First-principles data

With r²SCAN, we obtain for the (Al_{Si} + O_{N}) complex in β-Si₃N₄ (defect charge 0, at the N position coordinated by 3 silicon atoms at 1.73 Å) a 2-atom average of the N net atomic charge (Bader) at 3.1 Å from the defect center of -2.31 e, a 2-atom average of the N net atomic charge (Bader) at 3.4 Å from the defect center of -2.31 e and a N Bader charge (one atom, 3.6 Å from the defect center) of -2.31 e.